Task: estimate the r²SCAN+rVV10 result for Co4/Ta(110) (best structure from the search, no reaction with the substrate) (remark: this method missed its lab check; the reference is hcp Co, though this method puts fcc lower).
Answer: energy per atom above the bulk-metal reference 0.20 eV

Task: estimate the LDA result for P42/nmc tetragonal HfO2, Ca on 3.12% of cation sites, compensating O vacancies on 1.56% of O sites (in-plane lattice fixed to the polar phase's (001) plane at 0% biaxial strain, most stable orientation of this phase, one Hf31CaO63 special quasirandom structure) (remark: the same calculation in r2SCAN+rVV10 missed its lab check).
Answer: total energy relative to the ferroelectric orthorhombic (Pca2_1) film 56.2 meV per formula unit

Q: What does r²SCAN+rVV10 give for the reaction C4H12NSi* + H2O → C4H13NOSi + H* at a full inhibitor layer of bis(dimethylamino)dimethylsilane (bound by SiMe2(NMe2)2 + H* → SiC4H12N* + C2H7N; 2.1 per nm²) on amorphous SiO2 with 4.1×10¹⁴ OH/cm² (lateral cell area: 1.45 nm²) (remark: this method missed its lab check on layers' densities and losses; one patch of a glass that a learned potential made; the slab has a lower form)?
A: The activation barrier from the adsorbed state is 1.59 eV, the E_TS − E(separated reactants) is 0.86 eV, the reaction energy from the separated reactants to the adsorbed products is -0.15 eV, the overall reaction energy, separated reactants to separated products is 0.44 eV and the product desorption energy is 0.59 eV.

Q: What does LAK on r²SCAN geometries give for an H atom (of a hydroxyl; nearest O at 0.990 and 1.88 Å; its O has In at 2.26 Å (which has 6 O), In at 2.32 Å (5 O), In at 2.41 Å (6 O)) at interstitial H (charge +1; as a hydroxyl; nearest metals In at 2.6 Å, In at 2.7 Å, In at 2.9 Å, In at 3.0 Å and In at 3.2 Å) in amorphous InZnO_x (In/Zn = 5/1) (remark: such values missed their lab check, which had only other elements; a learned potential made the glass)?
A: The ²H C_Q is 0.223 MHz and the EFG asymmetry parameter η is 0.10.

Q: What does HSE06 give for a complex of substitutional B and C at an interstitial site in silicon (lowest-energy structure taken separately for each charge)?
A: The algebraically smallest eigenvalue of P_ij, the elastic dipole tensor, in the 0 charge state (positive if the crystal expands) is -7.8 eV, the P_2 (q = 0), elastic dipole tensor eigenvalue with P_1 ≤ P_2 ≤ P_3 (positive for expansion) is -3.2 eV and the largest principal value of the elastic dipole tensor in charge state 0 (positive for lattice expansion) is 7.3 eV.

Task: estimate the PBEsol result for lanthanum-doped TiO2 anatase with interstitial hydrogen (1 La in place of Ti and 1 H_int in 16 formula units) (stress-free Pm cell, most stable ordering found, in the frame of the ideal anatase cell with a ≤ b) (remark: not checked against measurements).
Answer: length of lattice vector a 3.772 Å, lattice constant b 3.783 Å, unit-cell edge length c 10.018 Å, V/Z 35.74 Å³ and max. cell-angle deviation from 90° 0.5 deg

Q: What does scalar-relativistic CCSD(T) give for an isolated pair of neutral Mg and Kr atoms (lowest electronic state found, relative to the separate atoms) (remark: not checked against measurements)?
A: The interaction potential at an internuclear distance of 1.8 Å is 5.777 eV, the interaction potential at an internuclear distance of 2 Å is 3.143 eV, the interaction potential at an internuclear distance of 2.2 Å is 1.830 eV, the interaction potential at an internuclear distance of 2.4 Å is 1.132 eV, the interaction potential at an internuclear distance of 2.6 Å is 0.726 eV and the interaction potential at an internuclear distance of 2.8 Å is 0.470 eV.

Q: What does r²SCAN give for Cl at the Rh(111)/TiN(111) coincidence interface with N-terminated TiN (1 solute per 1.00 nm², 16:13 surface unit cell match, twist angle 13.9°, TiN strain -0.4% and -0.4%) (remark: this method missed its lab check; an idealized interface, with no sites tried inside the TiN; the host has moments that may be an artifact)?
A: The effect of solute on work of separation, per solute atom, Rice-Wang (positive = cohesion-enhancing, negative = embrittling), TiN-side fracture surface carrying the solute is -3.25 eV and the solute effect on work of separation, ΔW_sep per unit area, solute on the TiN cleavage surface is -0.52 J m⁻².